Within HSE06 hybrid DFT, NH₄LiBeF₄ (Pna2₁, No. 33) is found to have a theoretical least direct gap of 9.10 eV and a theoretical band gap with spin-orbit coupling of 9.10 eV. AgNb₃O₈ (P2₁/c, No. 14) was studied in r2SCAN meta-GGA, where its nearest neighbours (Nb–O) equals 1.83 Å and its nearest neighbours (Ag–O) equals 2.32 Å. NaNpO(PO₄) (C2/c, No. 15) was studied in r2SCAN meta-GGA, where its magnetisation equals 0.30 T. Within r2SCAN meta-GGA, Sr2Pd3In2 (C2/m) is found to have an interband ε2 (0.5 eV) of 58, an interband ε2 (0.75 eV) of 48, an interband ε2 (1 eV) of 34, an interband ε2 (1.25 eV) of 25, an interband ε2 (1.5 eV) of 16 and an interband ε2 (2 eV) of 9.5. Within r2SCAN+rVV10, CsInSnI₄ (I4mm, No. 107) is found to have an energy of formation of -0.81 eV/atom. Within r2SCAN meta-GGA, CrNi₅ (Cmmm, No. 65) is found to have a nearest neighbours (Ni–Ni) of 2.45 Å and a nearest neighbours (Cr–Ni) of 2.48 Å. Within r2SCAN meta-GGA, Nd₅As₂O₁₀Cl (C2/m, No. 12) is found to have a distance to the next valence band of 0.19 eV. Within r2SCAN meta-GGA, Ba2ScInO6 (Fm-3m) is found to have a wavelength (dip in reflectance) of 540 nm and a reflectance (dip in reflectance) of 0.0 %.